Simulation summary

formula  symmetry  method  result
GaAl2P3  Cc, monoclinic  r2SCAN  volume per atom 20 Å^3/atom
Cs12Pb11GaBr24Cl12  P1, triclinic  r2SCAN  volume per atom 37 Å^3/atom
SnGe2Si  I-42d  DD-r²SCANH with spin-orbit coupling  lowest direct band-to-band transition energy minus band gap in DD-r2SCANH 0.11 eV
(001)-oriented Ba2ThO4 surface  Pbca, orthorhombic  r2SCAN  ionisation energy 3.6 eV
FeCu3Al6  P3m1  r2SCAN  volume per atom 14 Å^3/atom
(100)-oriented Fe11Pt5 surface  P4/mmm, tetragonal  r2SCAN  specific surface energy 2.2 J/m2
α-PtO2  P-3m1  rev-vdW-DF2  magnetic moment per atom 0.0 Bohr magnetons per atom
VO(AsO4)  P21/c, monoclinic  the study of doping limits (r²SCAN+rVV10, against HSE06's band edges)  E_C − E_F at the n-type doping limit -0.55 eV; lowest Fermi level attainable by p-type doping, referenced to the VBM 1.68 eV